Compound & Space group & Method & Result \\
\hline
ZrSbSe & Immm & r2SCAN & interband ε$_2$ at 0.5 eV 33; interband ε$_2$ at 0.75 eV 13; interband ε$_2$ at 1 eV 11; interband ε$_2$ at 1.25 eV 12; interband ε$_2$ at 1.5 eV 20; interband ε$_2$ at 2 eV 15 \\
Sn$_2$Ni$_2$La & P4/nmm & r2SCAN & interband ε$_2$ at 3 eV 9.0; interband ε$_2$ at 5 eV 7.7 \\
ZnBa$_2$N & Pnma & r2SCAN+rVV10 & interband ε$_2$ at 3 eV 4.9; interband ε$_2$ at 5 eV 5.8 \\
Sn$_2$Mg$_3$Ba & C2/m & r2SCAN & interband ε$_2$ at 3 eV 19; interband ε$_2$ at 5 eV 3.7 \\